Formula; Space group; Theory; Volume-specific absorption cross-section σ_abs/V of a small sphere in H₂O (400–700 nm) [μm²/μm³]; Volume-specific absorption cross-section σ_abs/V of a small sphere in H₂O (700–1350 nm) [μm²/μm³]
LiAu5; Cmmm, No. 65; DFT-r2SCAN; 29; 2.4
MgCu5In7; Imm2, No. 44; DFT-r2SCAN; 8.9; 1.9
BaAgAl; P2_1/c, No. 14; DFT-r2SCAN; 26; 5.9
Zr2PbC; P63/mmc; DFT-r2SCAN; 14; 6.5
Ba3Ge5; Cmcm, No. 63; DFT-r2SCAN; 12; 7.0
La2Ag2Zn15; R-3m, No. 166; DFT-r2SCAN; 13; 3.8
Pt2SbAs; P3m1; DFT-r2SCAN; 17; 5.5
Mg4HfPt5; P4/mmm, No. 123; DFT-r2SCAN; 25; 3.3
Ra5HO4; C2/m, No. 12; DFT-r2SCAN; 1.5; 25
HgBiSb; P2_1/m, No. 11; r2SCAN+rVV10; 7.5; 2.1
Sr2Ag4AlSn3; P-4m2; DFT-r2SCAN; 27; 5.9
Ca2Pt3InGa4; P-4m2, No. 115; DFT-r2SCAN; 27; 4.5
CaNiCuSi2; I-4m2, No. 119; DFT-r2SCAN; 24; 6.6
La2PtIn; Cmcm, No. 63; DFT-r2SCAN; 24; 6.4
La3Ag2Zn2Si4; Immm, No. 71; DFT-r2SCAN; 13; 5.0
LiScPtIn; F-43m, No. 216; DFT-r2SCAN; 10; 11
Ba6As3O2; I4/mmm; r2SCAN+rVV10; 6.4; 4.6
LaMnAuGe2; I-4m2; DFT-r2SCAN; 12; 5.8
Au8Zn; I4/mmm, No. 139; DFT-r2SCAN; 31; 1.2
Mg2Pt4Cu3; C2/m, No. 12; DFT-r2SCAN; 18; 4.3
Zr10Zn3Bi3; P-62m, No. 189; DFT-r2SCAN; 16; 5.2
ordered ScRh2In0.5Ga0.5; P4/mmm, No. 123; DFT-r2SCAN; 16; 4.8
Ca6TaO8; Fm-3m, No. 225; DFT-r2SCAN; 0.81; 9.2
La10Al5Br4; I4/mcm; r2SCAN+rVV10; 23; 6.1